## La2CrMoO8 (C2, no. 5), ε_[001] = +1%, uniaxial
TM results
remark: doubtful: so small a gap may close between the k-points
calculated bandgap: 0.07 eV

## CBrN (Pmmn, no. 59), P = 8 GPa
HSE06+D3 results
calculated bandgap: 5.13 eV

## Cu3Zn2Al (Cmmm), on the lattice of Au3Zn2Al
HSE06 results
calculated bandgap: 0.00 eV

## Ta2AgAl5 (P4/mmm)
HSE06 results
calculated bandgap: 0.00 eV